With r2SCAN meta-GGA, we obtain for As1 La4 Se7 (P-4m2, no. 115) a lowest zone-centre optic mode frequency (negative when imaginary) of 41.06 cm-1.

With PET-OMat-S+D3(BJ) (machine-learned potential), we obtain for C2 N2 O6 S2 (C2/c, no. 15) a lowest zone-centre optic mode frequency (negative when imaginary) of 39.52 cm-1.

With rVV10, we obtain for C1 O1 S1 (R3m, no. 160) (under 1.5 GPa pressure) a lowest zone-centre optic mode frequency (negative when imaginary) of 134.0 cm-1.

Calculations on TaAu2 (Immm) with PET-OMat-S (machine-learned potential) yield a lowest zone-centre optic mode frequency (negative when imaginary) of 83.00 cm-1.